| formula | case | theory | remark | result |
|---|---|---|---|---|
| TaF(ads) + H(ads) → Ta(ads) + HF(ads) on Si-terminated TaSi₂(101̄2) | - | optB88-vdW//rev-vdW-DF2 | the same calculation in rev-vdW-DF2 missed its lab check; only an estimate, as no saddle converged; the top lies below the separated reactants or products | activation barrier from the separately adsorbed reactants 2.60 eV |
| amorphous InGaZnO₄ generated with a cooling rate of 270 K/ps | In atom (bonded to 5 O; 3.50 Å from the defect) at interstitial H (charge -1; as H on metal; nearest metals Ga at 1.8 Å, Zn at 1.8 Å, Zn at 2.0 Å, Ga at 2.7 Å and In at 3.5 Å) | r2SCAN | such values missed their lab check, which had only other elements; a learned potential made the glass; usually not the lowest form at this charge | quadrupole coupling C_Q of ¹¹⁵In 153 MHz; field-gradient asymmetry η 0.56 |
| Ti(CH3)2Cp2 adsorbed on Si-terminated TiSi(210) (axes b < c < a) | - | r2SCAN+rVV10//rev-vdW-DF2 | the same calculation in rev-vdW-DF2 missed its lab check on binding energies | harmonic free energy of adsorption at 10 Pa (200 °C) 0.24 eV; harmonic free energy of adsorption at 10 Pa (300 °C) 0.51 eV; harmonic free energy of adsorption at 10 Pa (400 °C) 0.79 eV |
| loss of F⁻ from WFCl₃ on gas-phase electron attachment to leave neutral WCl₃ | - | PBE0-D3(BJ)//ωB97X-D3(BJ) | not checked against measurements | thermochemical threshold energy at 0 K 1.77 eV |